First-principles data

Formula & Space group & System & Method & Remark & Result \\
\hline
diffusion of the Al self-interstitial along the Σ5 (310)[001] symmetric tilt grain boundary in L12 Al3Sc & - & - & RPBE & not checked against measurements; may depend on the cell's width & ΔE$_m$ ([1$\bar{3}$0]) 1.65 eV; excess migration barrier over bulk for the easiest direction -0.03 eV; migration barrier in the easiest direction minus the bulk's, plus the segregation energy -2.16 eV \\
WAl$_5$ & P6$_3$22, hexagonal & Al vacancy defect & DFT (r2SCAN) & this method missed its lab check on diffusion in compounds & migration barrier in the basal plane 0.62 eV; activation enthalpy of diffusion perpendicular to c, ΔH$_f$ + ΔH$_m$, at stoichiometry and 300 °C 2.08 eV; activation energy for migration along [001] 0.87 eV; defect formation energy plus migration barrier along the c axis, stoichiometric crystal at 300 °C 2.33 eV \\